DFT results

formula & space group & system & functional & remark & result \\
\hline
PbP2O6 & C2/m & - & HSE06 hybrid DFT & - & electron effective mass m* 0.59 mₑ \\
Sr2La2NaLiS2Se4 & Amm2 & - & r²SCAN+SOC & doubtful: it includes the strain energy of another functional's geometry & mixing enthalpy with respect to Cmcm SrLaNaSSe2 and Cmcm SrLaLiSSe2 1.132 meV per atom \\
In4S4TeSe & Imm2 & [010], [001] shear strain component = +4.5% & DFT-LDA & - & ΔE vs. the undeformed cell 2.562 meV per atom; shear stress component 0.624 GPa \\
Ga5AlP2As4 & R3 & +2.4% uniaxial strain along [1-100] & r2SCAN meta-GGA & without LO-TO splitting & maximum zone-center phonon frequency (no LO-TO splitting) 407 cm⁻¹ \\